r2SCAN meta-GGA run on platinum dialuminide (Fm-3m, #225), N at a vacancy of Pt near Pt on Al's site finished: displacement of the N atom from the nearest ideal Pt lattice site = 1.09 Å